Simulation summary

Within SG4, a (100)-oriented surface of CdHg₃ZnSe₅ (space group Imm2, No. 44) (t_film = 8.5 Å) (remark: doubtful: it includes the strain energy of another functional's geometry) is found to have a surface energy per unit area of 0.20 J/m2.

A (010)-oriented surface of YInSe₃ (space group P2₁/m, No. 11) (t_film = 8.3 Å) was studied in GGA-PBEsol, where its surface energy per unit area equals 0.44 J/m2.

A (101̄1)-oriented surface of Au₆CuSn₁₂ (space group R3̄, No. 148) (t_film = 7.7 Å) was studied in r²SCAN, where its surface energy per unit area equals 0.56 J/m2.

The (001) surface of TiTa2Ge3Si3 (space group C2) (20.0 Å film) was studied in GGA-PBEsol, where its surface energy per unit area equals 2.40 J/m2.